| compound | space group | system | method | result |
|---|---|---|---|---|
| orthorhombic BiGaO3 | Cmcm | (132) surface | r2SCAN | surface energy per unit area 0.5 J m-2 |
| trigonal SiSeF8 | P-3 | - | r2SCAN+rVV10 | formation enthalpy -2.6 eV/atom |
| TiMnSi | Pnma | no spin | r2SCAN | density 5.50 g/cm³; E_coh 4.65 eV/atom; DOS at the Fermi level 0.925 per eV per atom |
| hexagonal Rh4SbTe3 | P-6m2 | - | r2SCAN | magnetization M 0.0 Bohr magnetons per atom |